Computed values

According to MACE-MPA-0 (machine-learned potential), Li$_{2}$NaTe$_{3}$Tl (P4/mmm, tetragonal) has a volume of 33.5 Å³ per atom.
According to PBE, a (110) slab of Ge (10.1 Å film, hydrogen-capped) has an electron affinity of 3.87 eV.